Task: estimate the r2SCAN+rVV10 result for the alpha-PbO2-type polymorph of TiO2 with 2 aluminum and 1 molybdenum co-substituted for titanium in every 16 formula units (lowest arrangement found, stress-free, space group P1) (remark: not checked against measurements; the α-PbO2-type cell's phonons weren't tested).
Answer: shortest lattice constant 4.518 Å, middle lattice constant 4.871 Å, longest lattice constant 5.480 Å, volume per formula unit 30.15 Å³ and largest displacement from an ideal site 0.20 Å

Task: estimate the rev-vdW-DF2 result for an ordered monolayer of the phosphonic acid C11H26NO3P (R-PO(OH)2 → RPO3H* + H*, R = 11-aminoundecyl, H* on a surface anion) on pristine m-WO3(001) (3.69 molecules per nm², 2 per cell) (remark: not checked against measurements; protons moved, so the layer isn't quite the equation's product).
Answer: reaction energy per molecule (from the uncoated surface and the gas, negative if favourable) -2.80 eV and reaction energy per area (from the uncoated surface and the gas, negative if favourable) -10.3 eV/nm²

Task: estimate the DD-r2SCAN result for a complex of a tin substitutional and a tellurium substitutional in diamond cubic Si in Fd-3m, cubic (in its lowest form at each charge).
Answer: transition level above valence band (+2/+1) 0.68 eV, pressure coefficient of the transition level's height above the valence band (+2/+1) -8 meV/GPa and pressure coefficient of the transition level's depth below the conduction band (+2/+1) -9 meV/GPa

Q: What does DFT (r2SCAN) give for one F atom captured by the Mo monovacancy in molybdenum nitride (MoN) in Pnma, orthorhombic (F next to 2 Mo and 3 N, host N displaced off the lattice sites)?
A: The Bader charge of F is -0.70 e and the Bader volume of F is 9.0 Å³.

Task: estimate the hybrid DFT (HSE06) result for In on Hf's site next to N on O's site in monoclinic HfO2 in P21/c (charge +3, spin 1/2, on the O site with 3 Hf at a mean 2.08 Å, about C1 symmetry, nucleus: O with 1 N at 1.34 Å, 2 Hf at 2.23 to 2.50 Å and 1 In at 2.25 Å, 1.34 Å from the atom with the most spin).
Answer: isotropic ¹⁷O hyperfine coupling a -20.5 MHz, axial ¹⁷O hyperfine coupling b (A∥ = a + 2b) -31.7 MHz, quadrupole coupling eQVzz/h of ¹⁷O -11.4 MHz, field-gradient asymmetry η 0.22, net spin on the atom (in its Voronoi cell) 0.168 electrons and net s spin on the atom (in its PAW sphere) 0.003 electrons

Task: estimate the TASK on r2SCAN geometries result for Zn2SnO4 (P4122) with 25% of the Sn sites occupied by W (3.1×10²¹ cm⁻³) (periodic array of neutral dopants, at the undoped r2SCAN lattice, no spin-orbit coupling) (remark: not checked against measurements).
Answer: shift of the valence band edge on doping (aligned at the host's cores) -0.028 eV, spectral weight kept by the valence band edge 96 %, share of the valence band edge on W 0.4 %, spin splitting of the valence band edge (minority minus majority) 0.014 eV, shift of the conduction band edge on doping (aligned at the host's cores) 0.268 eV and spectral weight kept by the conduction band edge 83 %

Task: estimate the DFT (PBEsol) result for the band of the rock of CH3 bonded to Si (the 3rd highest in wavenumber of 4 such; one mode per cell) at the reacting site after the step O-H* + SiMe3Cl → O-SiMe2Cl* + CH4 on α-cristobalite SiO2(101) with 4.9 single silanols per nm² (1.6 nm² cell) (remark: not checked against measurements; the product may have lower forms; rough, from few k-points).
Answer: infrared intensity (per cell, summed over both in-plane directions) 53 km/mol

Q: What does DFT (r2SCAN) give for Te-doped InSb (F-43m, 4.5×10²⁰ cm⁻³, 3.12% of Sb sites substituted) (periodic array of neutral dopants, at the undoped r2SCAN+rVV10 lattice, no spin-orbit coupling) (remark: not checked against measurements)?
A: The number of free electrons per dopant is 1.

Q: What does rev-vdW-DF2 give for the band of the symmetric Rh-O stretch of O bonded to C and three Rh (mixed with the skeletal bend at Rh bonded to O and 9 Rh; one mode per cell) at the reacting site before the step OMe* + H* → MeOH (earlier: MeOH dissociates at a bond to H) on bare rhodium (111) substrate (1.0 nm² cell) (remark: such values missed their lab check in r2SCAN+rVV10)?
A: The harmonic wavenumber is 317 cm-1.

Task: estimate the r2SCAN on HSE06 geometries result for a potassium-for-zinc substitution in wurtzite ZnO (charge 0, spin 1/2, about Cs symmetry, nucleus: Zn with 4 O at 1.93 to 2.04 Å, 2.04 Å from the atom with the most spin, mean of 2 alike) (remark: the isotropic part lacks core polarization).
Answer: isotropic ⁶⁷Zn hyperfine coupling a -14.0 MHz and axial ⁶⁷Zn hyperfine coupling b (A∥ = a + 2b) -1.32 MHz

Task: estimate the DFT (r2SCAN) result for interstitial Co in amorphous TiSi2O6 (mean over cells' lowest sites) (remark: not checked against measurements; a learned potential made the glass; charge or spin leaves the guest in some cells; an electronic state is unsure).
Answer: transition level above valence band (0/-1) 3.68 eV

Q: What does rev-vdW-DF2 give for a single Co adatom on monolayer h-BN under 3% of biaxial tension (remark: the same calculation in r2SCAN+rVV10 missed its lab check on barriers; a closer site of lower spin may have been missed)?
A: The hopping diffusion barrier in the easiest direction is 0.133 eV.

Q: What does DFT (r2SCAN) give for an additional B atom in a-TiSi (mean over cells, at the highest saddle of the easiest endless path) (remark: a learned potential made the glass)?
A: The distance from B to the nearest host atom is 1.95 Å and the coordination number of B is 5.7.

Task: estimate the ωB97M-V/SMD//B3LYP-D4 result for the hydrolysis of the Si-Si bond in SiH2(SiH3)-SiH3 (a cluster model of silicon) in aqueous solution (4 further explicit waters, in pure water, direct path with no adduct) (remark: this method missed its lab check).
Answer: Gibbs energy of the reactant complex relative to the separated reactants (25 °C) 26.5 kJ/mol, Gibbs energy of the transition state relative to the separated reactants (Si-O forms, Si-Si breaks and 4 H transfers, 25 °C) 127.9 kJ/mol and Gibbs energy of the product complex relative to the separated reactants (25 °C) -42.4 kJ/mol

Q: What does r2SCAN+rVV10//rev-vdW-DF2 give for Ru(cyclo[CH2CHCHCHCHCH])(C6H6)* → Ru(C6H6)* + cyclo[CH2CHCHCHCHCH]* on the Al/Ru-terminated RuAl(110) surface (remark: this method puts whole depositions too far uphill; an adsorbate's ring lies on the surface, and has nearly left its metal; the slab's lower magnetic state isn't used)?
A: The reaction energy (each species adsorbed separately) is -0.89 eV.

Q: What does rev-vdW-DF2 give for the reaction SiH3Cl* → SiH2Cl* + H* on Si-terminated MnP-type RhSi(011) (axes b < a < c) precovered with 4.4 PF3 per nm² (1.58 nm² cell)?
A: The Si-H distance in the transition state (breaking bond) is 1.73 Å, the magnitude of the transition state's imaginary frequency (rigid slab) is 21 cm-1, the net Bader charge on the adsorbate in the transition state is 0.10 e and the zero-point correction to the forward barrier is -0.02 eV.

Q: What does hybrid DFT (HSE06) give for a Ga atom (bonded to 3 O at 1.78 to 1.81 Å and 1 F at 1.90 Å; bonded to the added F; 0.9 Å into the amorphous In3GaZn2O8 from the interface) at an O vacancy with added F (charge +1; 1.2 Å into the amorphous In3GaZn2O8 from the interface) in a stack of all-amorphous Al2O3-on-In3GaZn2O8 stack (remark: one small model of the interface)?
A: The intrinsic-atomic-orbital (IAO) charge of Ga (ground state) is 1.19 e.

Q: What does LAK on r2SCAN geometries give for a Ga atom (bonded to 4 O; 3.03 Å from the defect) at interstitial H (charge -1; as a hydroxyl; nearest metals Ga at 2.5 Å, Ga at 2.6 Å, Ga at 2.8 Å, Ga at 3.0 Å and Ga at 3.2 Å) in a-InGaO (In:Ga = 1:5) (remark: such values missed their lab check; a learned potential made the glass; metals trap two of the electrons, and in HSE06 such forms are almost never as stable as charge +1; includes a lasting rearrangement of the glass)?
A: The quadrupole coupling C_Q of ⁷¹Ga is -7.9 MHz.

Q: What does r2SCAN-D4//ωB97X-D3(BJ) give for gaseous NbF4(NEtMe) (name: (ethylmethylamido)tetrafluoroniobium) (remark: not checked against measurements; the ion is at best metastable)?
A: The adiabatic ionization energy is 8.47 eV.

Q: What does DFT (r2SCAN) give for an O atom (bonded to 2 Ga and 1 Zn; 3.59 Å from the defect) at an O vacancy (charge 0; the missing O was bonded to 2 Ga and 2 Zn; nearest metals Ga at 1.5 Å, Zn at 1.5 Å, Ga at 1.9 Å, Zn at 2.9 Å and Ga at 3.5 Å) in amorphous Ga-Zn oxide (Ga:Zn = 1:2) (remark: such values missed their lab check; a learned potential made the glass)?
A: The quadrupole coupling C_Q of ¹⁷O is -3.75 MHz and the field-gradient asymmetry η is 0.78.

Q: What does DD-r2SCAN give for a complex of an arsenic-on-gallium antisite defect and a zinc-for-gallium substitution in ZB GaAs (in its lowest form at each charge)?
A: The lowest principal value of the elastic dipole (positive if it expands the crystal) (charge +1, Fermi level at the valence band top) is 1.7 eV, the middle principal value of the elastic dipole (positive if it expands the crystal) (charge +1, Fermi level at the valence band top) is 1.8 eV and the highest principal value of the elastic dipole (positive if it expands the crystal) (charge +1, Fermi level at the valence band top) is 1.8 eV.

Q: What does LAK on r2SCAN geometries give for an O atom (bonded to 3 In; 3.07 Å from the defect) at interstitial H (charge +1; as a hydroxyl; nearest metals In at 2.6 Å, In at 2.7 Å, In at 2.7 Å, In at 2.9 Å and In at 2.9 Å) in amorphous In2O3 (a-In2O3) (remark: such values missed their lab check; a learned potential made the glass)?
A: The quadrupole coupling C_Q of ¹⁷O is 5.02 MHz.

Task: estimate the hybrid DFT (HSE06) result for Cl on O's site next to F on O's site in monoclinic ZrO2 in P21/c (charge -1, spin 1/2, on the O site with 3 Zr at a mean 2.09 Å and the O site with 3 Zr at a mean 2.09 Å, about C1 symmetry) (remark: this charge is never the stable one).
Answer: net spin on all the Cl atoms 0.01 electrons, net spin on all the F atoms 0.00 electrons, net spin on all the O atoms 0.29 electrons and net spin on all the Zr atoms 0.69 electrons

Task: estimate the DFT (r2SCAN) result for an O atom (bonded to 1 In, 1 Ga and 2 Zn; 3.34 Å from the defect) at interstitial H (charge +1; as a hydroxyl; nearest metals In at 2.5 Å, Zn at 2.5 Å, Zn at 2.5 Å, Ga at 2.8 Å and Zn at 3.1 Å) in amorphous InGaZnO4 (remark: not checked against measurements; a learned potential made the glass; without the cell's charged background, about 0.2 eV higher per unit of positive charge; with the core hole its sign may differ).
Answer: initial-state O 1s binding-energy shift (relative to its element's mean in the defect-free film) 0.71 eV and initial-state O 1s binding-energy shift (relative to the same atom without the defect) 0.13 eV